Relaxed structures from a DFT study of an O vacancy holding one H in amorphous In-Ga-Mg oxide (In:Ga:Mg = 1:1:1)

They can include metastable forms and reference structures, such as a clean host or a free molecule. Learned potentials proposed many of the starting structures, and made any amorphous part.

A periodic cell (Ga22HIn22Mg22O87, charge +1), relaxed in r2SCAN:
154
Lattice="12.3626 0 0 0 12.3626 0 0 0 12.3626" pbc="T T T"
O 11.516 3.945 0.001
Mg 9.334 2.866 0.056
Mg 2.692 2.907 0.432
O 4.9 3.403 0.379
In 3.101 9.154 0.569
Ga 5.037 5.237 0.678
O 6.652 6.108 0.798
Ga 10.697 5.448 1
Ga 0.181 8.241 1.014
O 9.039 4.521 1.142
O 10.893 9.079 1.084
O 0.102 6.402 1.177
O 4.995 8.439 1.226
In 6.805 9.71 1.203
Mg 4.258 12.061 1.204
O 5.938 0.697 1.283
Mg 11.005 11.089 1.255
O 0.616 11.551 1.401
O 8.328 8.249 1.544
Mg 12.204 2.891 1.637
O 8.351 11.193 1.556
O 3.443 1.453 1.682
O 9.951 1.931 1.904
Ga 5.199 2.315 1.936
Mg 1.914 5.496 1.94
In 7.997 0.93 2.035
O 1.709 3.593 1.962
O 3.935 5.964 1.987
O 1.651 8.955 2.085
Mg 7.878 6.308 2.332
O 7.046 2.707 2.524
O 9.963 6.5 2.614
Ga 9.939 8.335 2.57
O 11.393 4.43 2.713
Ga 1.719 10.809 2.677
O 3.591 10.975 2.716
Ga 4.868 7.399 2.83
Mg 9.414 3.745 2.927
O 10.635 11.273 3.155
O 0.12 1.867 3.345
In 2.249 2.098 3.338
O 6.465 10.112 3.331
Ga 8.728 10.905 3.357
O 4.694 3.164 3.54
Ga 11.7 6.21 3.458
O 11.745 8.146 3.543
O 1.268 6.216 3.72
O 6.521 7.176 3.652
In 10.676 0.926 3.826
O 7.943 4.847 3.818
Mg 1.492 8.197 3.878
O 3.653 8.134 3.985
O 9.163 9.248 4.024
Ga 4.972 10.966 4.01
O 8.499 0.241 4.061
Ga 6.551 3.462 4.139
O 0.861 10.521 4.256
Mg 12.07 3.556 4.414
Mg 11.268 9.869 4.437
O 5.565 0.242 4.606
O 10.112 2.863 4.659
Mg 7.3 8.839 4.705
O 2.398 0.557 4.817
O 1.898 3.515 4.936
Mg 3.899 4.384 4.902
Ga 7.243 5.976 5.134
O 11.565 5.41 5.236
O 5.813 4.824 5.352
Ga 0.945 11.948 5.467
Mg 7.321 0.281 5.693
O 11.589 0.279 5.68
O 7.247 2.532 5.679
Ga 3.555 8.685 5.73
O 4.373 10.372 5.708
In 1.249 5.965 5.862
O 1.759 8.231 5.862
In 4.141 0.806 5.985
Ga 8.972 3.193 6.05
O 7.478 7.459 6.15
O 7.459 10.35 6.105
O 3.264 5.708 6.245
O 10.943 9.432 6.273
O 4.157 2.973 6.394
O 8.577 4.965 6.585
Ga 2.28 3.013 6.714
In 10.462 6.019 6.892
O 1.278 10.999 6.999
In 5.954 3.747 7.214
In 0.346 9.012 7.217
O 8.421 0.342 7.337
O 0.958 4.143 7.289
O 4.476 8.231 7.269
In 9.215 9.685 7.408
In 5.8 10.032 7.366
In 10.465 0.442 7.486
O 10.042 2.657 7.508
O 0.083 6.805 7.503
O 5.457 0.53 7.584
O 2.527 1.366 7.557
Ga 4.102 6.462 7.694
O 5.717 5.681 8.103
O 9.654 7.505 8.059
Mg 11.854 3.211 8.198
In 7.529 6.934 8.189
O 12.171 1.254 8.539
O 7.506 9.078 8.565
O 10.428 11.018 8.595
In 1.419 12.17 8.649
Mg 7.088 0.719 8.725
O 7.122 2.867 8.693
O 10.601 4.93 8.84
Mg 0.895 5.466 8.753
In 4.164 1.351 9.081
O 2.764 6.29 9.056
In 9.058 3.506 9.235
O 0.789 9.346 9.203
O 5.519 10.583 9.324
O 4.271 3.393 9.488
H 7.861 6.225 9.813
O 3.107 12.161 9.82
O 0.522 3.635 9.897
In 10.634 6.854 9.932
Ga 7.081 10.02 10.14
In 1.923 7.929 10.217
In 11.517 10.33 10.268
O 7.815 11.779 10.299
Mg 3.472 4.962 10.358
O 0.315 6.368 10.433
O 5.81 1.293 10.502
O 10.266 8.78 10.54
In 12.186 1.756 10.639
O 10.069 1.892 10.578
O 0.497 11.958 10.607
In 6.024 3.43 10.661
Mg 4.141 10.716 10.67
O 8.035 3.849 11.049
O 3.83 8.634 11
Ga 9.286 0.221 11.121
O 5.044 5.682 11.209
Ga 0.523 4.756 11.414
O 7.233 8.793 11.498
Mg 5.576 7.584 11.708
Ga 6.52 0.256 11.837
O 10.538 11.524 11.797
O 2.287 4.713 11.914
O 9.846 6.461 11.884
O 1.17 8.799 11.939
Mg 8.133 5.495 12.039
O 8.137 1.17 12.248
O 1.15 1.649 12.249
Mg 9.265 8.415 12.151
O 5.659 10.995 12.152
Ga 1.436 12.152 12.215
O 2.999 11.195 12.338

A periodic cell (Ga22HIn22Mg22O87, charge +1), relaxed in HSE06:
154
Lattice="12.3626 0 0 0 12.3626 0 0 0 12.3626" pbc="T T T"
O 11.525 3.957 0.019
Mg 9.325 2.859 0.074
Mg 2.677 2.904 0.433
O 4.906 3.421 0.381
In 3.105 9.152 0.543
Ga 5.042 5.255 0.674
O 6.663 6.099 0.806
Ga 10.694 5.454 0.999
Ga 0.193 8.238 1.04
O 9.05 4.516 1.144
O 10.909 9.082 1.079
O 0.09 6.406 1.216
O 4.988 8.448 1.218
In 6.801 9.714 1.203
Mg 11.043 11.085 1.236
Mg 4.248 12.073 1.222
O 5.921 0.712 1.279
O 0.641 11.548 1.378
O 8.332 8.268 1.533
O 8.316 11.209 1.561
O 3.436 1.472 1.703
Mg 12.191 2.928 1.662
O 9.93 1.933 1.923
Ga 5.189 2.333 1.936
Mg 1.916 5.489 1.945
In 7.982 0.936 2.045
O 1.699 3.59 1.963
O 3.935 5.97 1.98
O 1.672 8.969 2.087
Mg 7.88 6.322 2.33
O 7.034 2.7 2.531
O 9.962 6.512 2.606
Ga 9.945 8.342 2.553
O 11.381 4.439 2.728
Ga 1.727 10.812 2.672
O 3.59 11.01 2.746
Ga 4.867 7.401 2.819
Mg 9.414 3.754 2.935
O 10.643 11.288 3.131
O 0.11 1.879 3.349
In 2.232 2.104 3.346
O 6.452 10.106 3.33
Ga 8.75 10.914 3.336
Ga 11.707 6.221 3.444
O 4.701 3.179 3.547
O 11.758 8.156 3.52
O 6.521 7.182 3.643
O 1.271 6.214 3.723
In 10.672 0.935 3.823
O 7.934 4.856 3.81
Mg 1.513 8.184 3.866
O 3.656 8.112 3.985
O 9.173 9.26 4.003
Ga 4.975 10.961 4.033
O 8.502 0.235 4.058
Ga 6.551 3.474 4.136
O 0.858 10.56 4.247
Mg 12.056 3.569 4.421
Mg 11.283 9.877 4.423
O 5.561 0.227 4.656
O 10.111 2.865 4.67
Mg 7.312 8.845 4.69
O 2.391 0.599 4.863
O 1.897 3.518 4.936
Mg 3.901 4.386 4.915
Ga 7.233 5.984 5.12
O 11.569 5.428 5.23
O 5.815 4.828 5.356
Ga 0.939 11.962 5.476
Mg 7.33 0.29 5.688
O 11.573 0.282 5.677
O 7.251 2.554 5.677
Ga 3.563 8.655 5.728
O 4.415 10.317 5.718
In 1.244 5.968 5.854
O 1.76 8.242 5.851
In 4.147 0.849 6.003
Ga 8.976 3.201 6.061
O 7.466 7.457 6.144
O 7.486 10.316 6.128
O 3.245 5.705 6.253
O 10.957 9.42 6.257
O 4.148 2.999 6.409
O 8.599 4.979 6.57
Ga 2.269 3.022 6.712
In 10.48 6.005 6.899
O 1.254 11.014 7.013
In 5.968 3.733 7.203
In 0.35 9.011 7.205
O 8.408 0.374 7.329
O 0.937 4.134 7.286
O 4.472 8.193 7.27
In 9.223 9.638 7.388
In 5.828 9.933 7.36
In 10.446 0.435 7.475
O 10.031 2.659 7.526
O 0.097 6.797 7.488
O 5.435 0.643 7.609
O 2.52 1.397 7.585
Ga 4.1 6.431 7.704
O 9.668 7.494 8.046
O 5.719 5.659 8.093
Mg 11.845 3.196 8.203
In 7.545 6.9 8.17
O 12.145 1.233 8.543
O 7.516 9.037 8.573
O 10.4 10.999 8.558
In 1.425 12.191 8.644
Mg 7.075 0.728 8.72
O 7.128 2.891 8.701
Mg 0.895 5.459 8.743
O 10.583 4.933 8.846
In 4.149 1.371 9.111
O 2.764 6.279 9.069
O 0.752 9.302 9.199
In 9.057 3.511 9.252
O 5.54 10.582 9.286
O 4.262 3.39 9.561
H 7.901 6.16 9.766
O 3.107 12.16 9.816
O 0.495 3.611 9.896
In 10.632 6.848 9.934
Ga 7.093 10.024 10.125
In 1.919 7.921 10.206
In 11.484 10.335 10.226
O 7.824 11.78 10.297
Mg 3.477 4.972 10.391
O 0.305 6.348 10.422
O 5.816 1.287 10.507
O 10.277 8.767 10.543
In 12.179 1.735 10.634
O 10.072 1.889 10.605
O 0.495 11.928 10.586
In 6.031 3.407 10.671
Mg 4.165 10.72 10.651
O 3.825 8.655 10.973
Ga 9.278 0.221 11.14
O 8.025 3.841 11.061
O 5.026 5.733 11.227
Ga 0.518 4.737 11.398
O 7.227 8.803 11.489
Mg 5.564 7.615 11.693
Ga 6.516 0.257 11.848
O 10.538 11.516 11.785
O 2.27 4.702 11.915
O 9.837 6.455 11.878
O 1.21 8.723 11.961
Mg 8.133 5.482 12.054
Mg 9.259 8.407 12.14
O 5.671 10.997 12.149
O 1.183 1.627 12.193
Ga 1.452 12.136 12.182
O 8.132 1.163 12.263
O 3.016 11.191 12.339

A periodic cell (Ga22HIn22Mg22O87, net moment 1 μB), relaxed in r2SCAN:
154
Lattice="12.3626 0 0 0 12.3626 0 0 0 12.3626" pbc="T T T"
Mg 9.274 2.848 0.056
Mg 2.82 2.964 0.212
O 5.012 3.458 0.484
In 3.093 9.193 0.531
Ga 5.065 5.279 0.705
O 6.663 6.169 0.829
Ga 10.675 5.445 0.973
Ga 0.174 8.279 1.029
O 10.877 9.103 1.061
O 9.043 4.502 1.152
O 0.049 6.441 1.175
O 4.981 8.466 1.201
In 6.794 9.719 1.203
Mg 11.006 11.106 1.245
O 5.942 0.677 1.31
Mg 4.251 12.078 1.252
O 0.621 11.563 1.386
O 8.32 8.268 1.544
Mg 12.282 2.923 1.568
O 8.351 11.175 1.57
O 3.479 1.483 1.678
O 1.784 3.595 1.843
Mg 1.956 5.504 1.804
O 9.92 1.912 1.923
Ga 5.223 2.33 1.965
O 3.956 5.982 2.003
In 7.996 0.903 2.056
O 1.668 8.992 2.072
Mg 7.867 6.343 2.375
Ga 9.945 8.336 2.542
O 7.066 2.664 2.587
O 9.954 6.503 2.599
O 11.401 4.425 2.667
Ga 1.713 10.836 2.682
Ga 4.893 7.413 2.808
O 3.58 11.01 2.777
Mg 9.406 3.736 2.926
O 10.644 11.282 3.149
O 0.12 1.876 3.276
In 2.246 2.15 3.283
O 6.433 10.104 3.335
Ga 11.744 6.219 3.368
Ga 8.753 10.892 3.361
O 4.729 3.228 3.55
O 11.775 8.166 3.469
O 1.297 6.221 3.64
O 6.513 7.173 3.677
In 10.68 0.945 3.804
O 7.907 4.851 3.816
Mg 1.558 8.183 3.843
O 3.667 8.123 3.955
O 9.182 9.232 4.013
O 8.495 0.21 4.081
Ga 4.932 10.871 4.106
Ga 6.557 3.479 4.168
O 0.83 10.579 4.244
Mg 12.05 3.574 4.369
Mg 11.288 9.855 4.404
O 10.116 2.874 4.661
Mg 7.312 8.82 4.676
O 5.499 0.123 4.814
O 2.336 0.643 4.847
O 1.756 3.565 4.871
Mg 3.909 4.456 4.872
O 11.556 5.459 5.165
Ga 7.29 5.93 5.227
O 5.842 4.797 5.507
Ga 0.886 12 5.453
Mg 7.339 0.195 5.699
O 11.54 0.349 5.697
O 7.268 2.497 5.672
In 1.216 5.958 5.804
O 1.772 8.23 5.824
Ga 3.62 8.412 5.765
O 4.439 10.123 5.771
In 4.043 0.833 6.076
Ga 8.975 3.209 6.054
O 3.255 5.842 6.116
O 7.496 10.322 6.09
O 3.975 2.991 6.229
O 7.488 7.481 6.155
O 10.971 9.42 6.238
O 8.643 5.005 6.493
Ga 2.146 2.993 6.628
In 10.479 6.092 6.841
O 1.256 11.036 6.964
In 5.835 3.406 7.199
In 0.385 9.035 7.184
O 0.903 4.172 7.265
O 4.574 7.963 7.308
O 8.341 0.322 7.386
O 0.081 6.852 7.444
In 9.267 9.736 7.382
In 5.879 9.766 7.361
In 10.392 0.519 7.521
O 2.444 1.421 7.615
O 9.953 2.7 7.569
O 5.36 1.124 7.695
Ga 4.032 6.225 7.75
O 9.659 7.54 8.059
Mg 11.793 3.258 8.219
In 7.538 7.01 8.243
O 4.911 4.817 8.511
O 12.117 1.306 8.557
O 7.625 9.164 8.602
O 10.486 11.058 8.562
In 1.329 12.173 8.635
Mg 0.777 5.494 8.741
Mg 7.025 0.781 8.796
O 7.102 2.909 8.781
O 10.721 4.98 8.763
O 2.63 6.306 9.056
In 8.953 3.766 9.246
O 0.774 9.381 9.186
O 5.565 10.634 9.225
In 3.981 1.401 9.287
H 8.195 5.657 9.437
O 3.08 12.011 9.691
O 0.544 3.694 9.913
In 10.603 6.88 9.918
Ga 7.1 10.088 10.146
In 1.885 7.943 10.209
Mg 3.479 4.99 10.31
In 11.508 10.35 10.272
O 7.838 11.819 10.31
O 0.252 6.436 10.432
O 5.805 1.261 10.504
O 3.761 3.054 10.484
O 10.251 8.804 10.543
O 10.072 1.937 10.641
Mg 4.176 10.7 10.61
O 0.479 11.999 10.614
In 12.175 1.831 10.657
In 5.913 3.435 10.693
O 3.821 8.662 10.967
Ga 9.303 0.265 11.128
O 7.933 3.805 11.147
O 5.053 5.696 11.231
Ga 0.541 4.843 11.415
O 7.227 8.799 11.464
Mg 5.556 7.614 11.671
O 10.524 11.523 11.796
Ga 6.522 0.27 11.857
O 9.773 6.455 11.851
O 1.156 8.833 11.938
O 2.273 4.983 11.981
Mg 8.092 5.454 12.099
Mg 9.235 8.421 12.139
O 5.689 10.985 12.106
O 1.159 1.682 12.243
Ga 1.44 12.186 12.207
O 8.135 1.15 12.285
O 11.538 3.991 12.338
O 3.025 11.248 12.327

A periodic cell (Ga22HIn22Mg22O87, net moment 1 μB), relaxed in HSE06:
154
Lattice="12.3626 0 0 0 12.3626 0 0 0 12.3626" pbc="T T T"
Mg 9.275 2.83 0.054
Mg 2.812 2.968 0.223
O 5.001 3.467 0.485
In 3.099 9.18 0.524
Ga 5.062 5.29 0.697
O 6.673 6.143 0.841
Ga 10.674 5.445 0.971
O 9.058 4.481 1.146
Ga 0.187 8.266 1.052
O 10.896 9.094 1.065
O 0.048 6.435 1.204
O 4.981 8.468 1.194
In 6.789 9.717 1.2
Mg 11.053 11.089 1.23
O 5.917 0.692 1.294
Mg 4.231 12.097 1.282
O 0.65 11.557 1.364
O 8.322 8.282 1.532
Mg 12.266 2.964 1.598
O 8.306 11.189 1.577
O 3.472 1.5 1.723
O 1.771 3.591 1.846
Mg 1.956 5.495 1.813
O 9.894 1.906 1.945
Ga 5.211 2.348 1.973
O 3.95 5.998 1.984
In 7.974 0.907 2.061
O 1.683 8.997 2.082
Mg 7.864 6.351 2.377
Ga 9.947 8.335 2.529
O 7.045 2.65 2.599
O 9.951 6.507 2.585
O 11.387 4.43 2.689
Ga 1.715 10.832 2.683
Ga 4.894 7.414 2.802
O 3.572 11.033 2.804
Mg 9.404 3.734 2.929
O 10.653 11.29 3.125
O 0.103 1.883 3.275
In 2.216 2.154 3.296
O 6.409 10.089 3.329
Ga 8.777 10.899 3.336
Ga 11.742 6.221 3.367
O 11.78 8.164 3.463
O 4.738 3.265 3.555
O 1.292 6.211 3.65
O 6.513 7.172 3.67
In 10.67 0.949 3.801
O 7.905 4.852 3.816
Mg 1.576 8.16 3.839
O 3.673 8.105 3.961
O 9.187 9.242 3.991
O 8.496 0.199 4.075
Ga 4.933 10.87 4.115
Ga 6.556 3.491 4.172
O 0.821 10.611 4.241
Mg 12.032 3.577 4.385
Mg 11.298 9.856 4.393
O 10.11 2.87 4.674
Mg 7.316 8.827 4.661
O 5.495 0.116 4.839
O 2.323 0.671 4.884
O 1.738 3.552 4.881
Mg 3.916 4.461 4.89
O 11.55 5.471 5.169
Ga 7.296 5.932 5.225
O 5.846 4.812 5.518
Ga 0.876 12.009 5.466
Mg 7.345 0.184 5.692
O 11.526 0.354 5.694
O 7.26 2.52 5.677
In 1.205 5.953 5.803
O 1.775 8.244 5.82
Ga 3.62 8.42 5.762
O 4.455 10.112 5.775
In 4.05 0.861 6.076
Ga 8.97 3.206 6.063
O 3.23 5.832 6.124
O 7.516 7.485 6.134
O 7.503 10.313 6.096
O 3.969 3 6.239
O 10.978 9.42 6.228
O 8.658 5.006 6.494
Ga 2.137 2.99 6.633
In 10.486 6.086 6.85
O 1.226 11.048 6.985
In 5.824 3.429 7.203
In 0.384 9.031 7.177
O 0.889 4.159 7.27
O 4.581 7.955 7.29
O 8.345 0.351 7.368
O 0.089 6.845 7.43
In 9.27 9.723 7.359
In 5.886 9.758 7.357
In 10.388 0.522 7.516
O 2.455 1.431 7.631
O 9.937 2.708 7.592
O 5.354 1.139 7.7
Ga 4.019 6.232 7.745
O 9.671 7.537 8.057
Mg 11.78 3.257 8.237
In 7.549 7.039 8.225
O 4.917 4.846 8.496
O 10.463 11.051 8.533
O 12.107 1.297 8.561
O 7.639 9.18 8.595
In 1.341 12.194 8.639
Mg 0.783 5.49 8.735
Mg 7.04 0.811 8.783
O 7.091 2.933 8.774
O 10.711 4.989 8.766
O 2.631 6.309 9.063
In 8.918 3.826 9.212
O 0.742 9.34 9.184
O 5.556 10.605 9.214
In 3.996 1.397 9.291
H 8.19 5.672 9.425
O 3.075 12.03 9.719
O 0.525 3.678 9.914
In 10.608 6.87 9.923
Ga 7.097 10.101 10.143
In 1.879 7.936 10.207
In 11.476 10.349 10.232
Mg 3.503 4.996 10.309
O 7.847 11.825 10.299
O 0.251 6.418 10.427
O 5.82 1.26 10.499
O 3.807 3.066 10.453
O 10.269 8.782 10.551
Mg 4.183 10.697 10.609
O 0.472 11.964 10.599
In 12.184 1.814 10.658
O 10.106 1.896 10.705
In 5.926 3.417 10.707
O 3.813 8.667 10.956
O 7.939 3.799 11.133
Ga 9.302 0.247 11.158
O 5.057 5.721 11.236
Ga 0.55 4.826 11.405
O 7.225 8.799 11.449
Mg 5.548 7.634 11.646
O 9.77 6.443 11.847
O 10.509 11.474 11.794
Ga 6.517 0.269 11.858
O 2.277 4.955 11.97
O 1.196 8.766 11.964
Mg 8.096 5.436 12.109
Mg 9.227 8.41 12.126
O 5.715 10.976 12.087
O 1.22 1.654 12.18
Ga 1.462 12.163 12.174
O 8.127 1.138 12.296
O 3.046 11.233 12.34
O 11.56 4.001 12.358

A periodic cell (Ga22HIn22Mg22O87, charge -1), relaxed in r2SCAN:
154
Lattice="12.3626 0 0 0 12.3626 0 0 0 12.3626" pbc="T T T"
Mg 9.364 2.871 0.096
O 11.643 4.094 0.097
O 4.902 3.375 0.364
Mg 2.754 2.968 0.496
Ga 5.021 5.208 0.659
In 3.196 9.305 0.71
O 6.645 6.058 0.801
Ga 0.132 8.297 0.906
Ga 10.719 5.511 1.002
O 10.833 9.107 1.023
O 9.065 4.563 1.124
O 0.142 6.478 1.118
In 6.828 9.7 1.103
O 5.975 0.722 1.181
O 5.027 8.411 1.197
Mg 10.846 11.132 1.211
Mg 4.287 12.1 1.153
O 0.523 11.62 1.425
O 8.346 8.246 1.464
O 8.426 11.16 1.451
O 3.475 1.461 1.73
Mg 12.203 2.966 1.675
In 8.015 0.944 1.888
O 9.959 1.95 1.886
Ga 5.237 2.308 1.932
O 1.721 3.641 2.009
Mg 1.879 5.55 1.983
O 3.926 5.955 1.986
O 1.582 8.976 1.99
Mg 7.903 6.347 2.259
O 7.081 2.727 2.507
Ga 9.924 8.372 2.538
O 9.963 6.533 2.587
O 3.524 10.902 2.586
Ga 1.624 10.846 2.666
O 11.351 4.458 2.799
Ga 4.836 7.402 2.777
Mg 9.355 3.746 2.93
O 6.426 10.171 3.194
O 10.598 11.247 3.158
In 2.218 2.102 3.337
Ga 8.674 10.904 3.269
O 0.091 1.893 3.357
O 4.708 3.276 3.467
Ga 11.605 6.215 3.598
O 6.504 7.302 3.571
O 11.657 8.175 3.575
In 10.667 0.892 3.782
O 7.888 4.956 3.792
O 1.183 6.245 3.761
Mg 1.372 8.231 3.822
O 8.394 0.25 3.886
O 3.625 8.195 3.888
Ga 4.914 10.956 3.93
O 9.098 9.271 4.004
Ga 6.521 3.573 4.073
O 0.791 10.495 4.233
O 5.38 0.322 4.4
Mg 11.997 3.547 4.485
Mg 11.152 9.86 4.546
O 10.005 2.757 4.611
O 2.335 0.509 4.729
Mg 7.246 8.954 4.728
Mg 3.818 4.406 4.873
O 1.893 3.467 4.955
Ga 7.052 6.149 4.973
O 5.71 4.953 5.277
Mg 7.125 0.126 5.404
O 11.521 5.398 5.36
Ga 0.886 11.945 5.438
O 7.096 2.674 5.624
Ga 3.499 8.756 5.631
O 4.152 10.504 5.603
O 11.531 0.235 5.686
O 1.733 8.269 5.764
O 6.984 10.547 5.848
In 4.063 0.747 5.937
Ga 8.902 2.43 6.043
In 1.14 6.051 5.959
O 7.407 7.488 6.12
O 3.191 5.733 6.237
O 4.177 2.966 6.366
O 11.005 9.387 6.404
O 8.52 0.692 6.679
Ga 2.308 3.025 6.737
In 9.793 5.395 6.764
O 1.349 11.037 6.941
In 5.93 3.866 7.14
O 4.434 8.305 7.154
In 0.487 9.048 7.246
O 1.023 4.176 7.329
In 5.65 10.235 7.327
O 10.177 2.689 7.398
O 5.51 0.33 7.488
O 2.582 1.336 7.515
In 10.486 0.433 7.623
Ga 4.049 6.547 7.644
O 0.317 6.952 7.715
O 5.667 5.763 8.041
O 9.639 7.176 8.05
In 9.758 9.311 8.062
Mg 11.904 3.286 8.233
In 7.451 7.042 8.188
Mg 7.256 0.916 8.376
O 7.686 9.208 8.446
O 12.268 1.332 8.562
O 7.101 2.947 8.568
O 10.775 11.028 8.691
In 1.411 12.113 8.663
Mg 1.032 5.5 8.801
O 10.573 4.727 8.931
In 4.245 1.288 9.022
O 2.857 6.344 9.117
O 9.006 0.933 9.219
O 1.03 9.569 9.181
O 5.421 10.227 9.348
In 9.173 3.112 9.357
O 4.279 3.326 9.514
O 3.196 12.07 9.681
In 10.688 6.656 9.848
O 0.714 3.748 9.941
H 7.581 6.479 9.898
Ga 7.072 9.877 10.081
In 1.887 7.994 10.235
O 10.3 8.741 10.245
O 5.899 1.194 10.384
Mg 3.513 4.937 10.356
O 0.378 6.418 10.481
In 11.748 10.275 10.494
In 6.074 3.33 10.616
In 0.004 1.862 10.658
Mg 4.096 10.67 10.68
O 7.804 11.426 10.675
O 0.58 12.077 10.655
Ga 9.349 0.274 10.916
O 10.381 2.097 10.97
O 8.034 3.825 11.023
O 5.059 5.669 11.203
O 3.699 8.623 11.152
Ga 0.632 4.844 11.491
O 7.197 8.662 11.456
Ga 6.603 0.122 11.736
Mg 5.536 7.539 11.698
O 10.543 11.521 11.721
O 9.859 6.489 11.826
O 0.83 9.059 11.768
O 2.391 4.784 11.989
Mg 8.126 5.493 11.979
Mg 9.275 8.419 12.009
O 8.174 1.18 12.131
O 5.533 10.956 12.214
O 1.247 1.735 12.329
O 2.955 11.268 12.316
Ga 1.414 12.24 12.296

A periodic cell (Ga22HIn22Mg22O87, charge -1), relaxed in HSE06:
154
Lattice="12.3626 0 0 0 12.3626 0 0 0 12.3626" pbc="T T T"
Mg 9.374 2.848 0.101
O 11.658 4.096 0.104
O 4.913 3.396 0.364
Mg 2.753 2.969 0.491
Ga 5.023 5.234 0.657
In 3.193 9.323 0.699
O 6.663 6.025 0.825
Ga 0.131 8.297 0.898
Ga 10.721 5.51 0.996
O 10.836 9.108 1.027
O 9.088 4.539 1.116
O 0.136 6.485 1.127
In 6.816 9.695 1.12
O 5.971 0.74 1.183
O 5.009 8.416 1.192
Mg 10.886 11.13 1.193
Mg 4.286 12.117 1.165
O 0.541 11.627 1.403
O 8.345 8.259 1.467
O 8.388 11.167 1.451
O 3.481 1.483 1.75
Mg 12.203 2.996 1.694
In 8.008 0.945 1.895
O 9.953 1.934 1.897
Ga 5.242 2.331 1.931
O 1.719 3.636 2.004
Mg 1.876 5.543 1.985
O 3.921 5.958 1.986
O 1.586 8.985 1.976
Mg 7.902 6.363 2.266
O 7.09 2.721 2.521
Ga 9.93 8.373 2.533
O 9.966 6.538 2.575
O 3.513 10.924 2.594
Ga 1.62 10.846 2.655
O 11.345 4.464 2.804
Ga 4.826 7.404 2.771
Mg 9.351 3.741 2.925
O 10.612 11.256 3.135
O 6.397 10.16 3.205
Ga 8.707 10.907 3.244
In 2.211 2.111 3.344
O 0.09 1.908 3.364
O 4.733 3.285 3.479
Ga 11.603 6.22 3.595
O 6.492 7.307 3.569
O 11.656 8.178 3.575
In 10.676 0.895 3.777
O 7.891 4.967 3.789
O 1.176 6.242 3.757
Mg 1.378 8.217 3.804
O 8.404 0.235 3.882
O 3.615 8.186 3.881
Ga 4.898 10.954 3.941
O 9.103 9.282 3.992
Ga 6.536 3.582 4.077
O 0.79 10.529 4.224
O 5.388 0.305 4.435
Mg 11.97 3.555 4.487
Mg 11.165 9.864 4.546
O 10.004 2.749 4.609
Mg 7.249 8.964 4.729
O 2.342 0.548 4.77
Mg 3.836 4.403 4.889
O 1.928 3.471 4.955
Ga 7.046 6.158 4.962
O 5.718 4.961 5.282
Mg 7.145 0.071 5.397
O 11.521 5.402 5.354
Ga 0.893 11.957 5.445
O 7.116 2.714 5.638
Ga 3.493 8.74 5.622
O 4.15 10.48 5.606
O 11.529 0.237 5.681
O 1.724 8.279 5.742
In 4.088 0.799 5.946
In 1.141 6.045 5.945
O 6.978 10.524 5.882
Ga 8.909 2.423 6.043
O 7.431 7.48 6.111
O 3.183 5.733 6.241
O 4.195 2.986 6.397
O 11.009 9.393 6.406
O 8.518 0.686 6.67
Ga 2.316 3.036 6.739
In 9.794 5.405 6.767
O 1.322 11.047 6.955
In 5.962 3.885 7.141
O 4.422 8.294 7.145
In 0.487 9.037 7.23
O 1.014 4.164 7.321
In 5.614 10.232 7.324
O 10.169 2.67 7.407
O 5.494 0.34 7.506
O 2.599 1.36 7.532
In 10.484 0.429 7.624
Ga 4.044 6.542 7.648
O 0.346 6.942 7.686
O 5.667 5.769 8.031
O 9.66 7.176 8.056
In 9.764 9.3 8.061
Mg 11.893 3.285 8.234
In 7.462 7.043 8.176
Mg 7.261 0.922 8.343
O 7.707 9.191 8.458
O 12.262 1.324 8.56
O 7.093 2.935 8.575
O 10.737 11.026 8.691
In 1.423 12.138 8.653
Mg 1.037 5.497 8.786
O 10.546 4.718 8.938
In 4.248 1.291 9.038
O 2.857 6.342 9.124
O 8.995 0.931 9.221
O 0.995 9.527 9.169
O 5.43 10.217 9.341
In 9.164 3.102 9.361
O 4.289 3.312 9.58
O 3.197 12.068 9.67
O 0.689 3.735 9.928
H 7.588 6.465 9.869
In 10.673 6.644 9.859
Ga 7.082 9.871 10.074
In 1.872 7.989 10.231
O 10.303 8.728 10.252
O 5.882 1.166 10.411
Mg 3.533 4.949 10.373
O 0.368 6.406 10.467
In 11.738 10.269 10.473
In 12.36 1.852 10.648
In 6.085 3.268 10.642
O 0.581 12.061 10.634
Mg 4.108 10.682 10.675
O 7.804 11.413 10.688
Ga 9.341 0.261 10.913
O 10.381 2.09 10.964
O 8.02 3.811 11.025
O 3.672 8.651 11.144
O 5.021 5.75 11.235
Ga 0.632 4.826 11.468
O 7.18 8.666 11.458
Mg 5.494 7.595 11.676
O 10.55 11.518 11.711
Ga 6.61 0.105 11.752
O 9.845 6.478 11.825
O 0.819 9.051 11.758
O 2.381 4.77 11.975
Mg 8.122 5.466 12
Mg 9.259 8.406 12.007
O 8.179 1.167 12.139
O 5.535 10.954 12.235
O 1.284 1.723 12.273
O 2.969 11.278 12.318
Ga 1.425 12.236 12.265
